First-principles data

SrPd2As3P (Imm2) by MACE-MPA-0 (machine-learned potential) (remark: doubtful: the cell and its end members may not have kept one structure) => alloy formation enthalpy from the I4/mmm parent compounds SrPd2P4 and SrPd2As4 0.569 meV per atom